DFT results

## PbBi3O8 (C2)
r²SCAN results
ΔE_f: -0.97 eV atom⁻¹

## BaO2 (P63/mmc)
r²SCAN results
ΔE_f: -2.02 eV atom⁻¹
experimental value: BaO2 (I4/mmm): formation enthalpy -640 kJ/mol

## LiAg2TaO4 (C2/c)
PBE results
ΔE_f: -1.72 eV atom⁻¹

## Hf5NiSn3 (P63/mcm)
r²SCAN results
ΔE_f: -0.45 eV atom⁻¹

## Hg3ZnTe4 (I-42m)
r2SCAN+rVV10 results
ΔE_f: -0.25 eV atom⁻¹

## FeOBr (P21/c)
r2SCAN+rVV10 results
ΔE_f: -1.18 eV atom⁻¹

## cubic sodium selenoantimonate (I-43m)
PBE results
ΔE_f: -0.73 eV atom⁻¹

## Co2O(AsO4) (C2/c)
r2SCAN+U results
ΔE_f: -1.30 eV atom⁻¹

## NiGa2Se4 (P1)
r²SCAN results
ΔE_f: -0.57 eV atom⁻¹

## Er2Ni2In (P4/mbm)
r²SCAN results
ΔE_f: -0.55 eV atom⁻¹

## Tl2Mg3Te4 (P42/nnm)
r2SCAN+rVV10 results
ΔE_f: -0.72 eV atom⁻¹

## CsCdScTe3 (Cmcm)
r²SCAN results
ΔE_f: -1.18 eV atom⁻¹

## K2Ca2Ir2O9 (C2)
r²SCAN results
ΔE_f: -1.71 eV atom⁻¹

## NaLi3N4 (Pm)
r²SCAN results
ΔE_f: -0.30 eV atom⁻¹

## Co3PtH (Pm-3m)
r²SCAN results
ΔE_f: 0.00 eV atom⁻¹

## KV3O5 (P21)
r2SCAN+U results
ΔE_f: -2.38 eV atom⁻¹

## Rh2PdSi (Pnma)
PBE results
ΔE_f: -0.51 eV atom⁻¹

## Sr2HfS4 (I4/mmm)
r2SCAN+rVV10 results
ΔE_f: -2.12 eV atom⁻¹

## UReB4 (Pbam), spin-unpolarized
r²SCAN results
ΔE_f: -0.55 eV atom⁻¹

## Rb6I3Cl (R-3c)
r2SCAN+rVV10 results
ΔE_f: -1.37 eV atom⁻¹

## lithium hexafluoroplatinate(IV) (P42/mnm)
r²SCAN results
ΔE_f: -2.35 eV atom⁻¹

## hafnium disulphide (P63/mmc)
HSE06+D3 results
ΔE_f: -1.54 eV atom⁻¹

## LiTaIrGa (F-43m)
PBE results
ΔE_f: -0.58 eV atom⁻¹

## Ce2UO6 (Immm)
r2SCAN+U results
ΔE_f: -3.77 eV atom⁻¹